Calculated properties

yttrium cobalt hafnium nitride YCoHfN3 (R3m); r2SCANh; maximum local magnetic moment 2.31 μB; magnetization 0.00 T; ferromagnetic stabilization energy relative to the lowest competing magnetic order -62 meV per magnetic atom
platinum vanadium telluride PtV2Te3 (P3m1); r2SCAN+rVV10 (remark: the magnetic order is undecided); maximum local magnetic moment 2.19 μB; magnetization 0.18 T; magnitude of the spin polarisation P at the Fermi energy 64 %; ferromagnetic stabilization energy relative to the lowest competing magnetic order -2 meV per magnetic atom
MnCrAsF (P21/m); r2SCAN+rVV10; maximum local magnetic moment 4.23 μB; magnetization 0.49 T; magnitude of the spin polarisation P at the Fermi energy 23 %; ferromagnetic stabilization energy relative to the lowest competing magnetic order -102 meV per magnetic atom
UPt3 (Pm-3m); r2SCAN; maximum local magnetic moment 2.00 μB; magnetization 0.35 T; magnitude of the spin polarisation P at the Fermi energy 93 %; ferromagnetic stabilization energy relative to the lowest competing magnetic order 17 meV per magnetic atom [experimental value: UPt3 (phase not stated): ordered moment = 0.02 μB (single crystal, for U, preliminary, neutron scattering)]